When Ni substituting for Al at the Σ7 (321)[-111] symmetric tilt grain boundary in CsCl-type NiAl (1.09 solute atoms per nm²) is calculated with GGA-PBEsol (remark: not checked against measurements), the energy of segregation from the same kind of site in bulk NiAl to the most stable site (negative if bound) is -0.50 eV.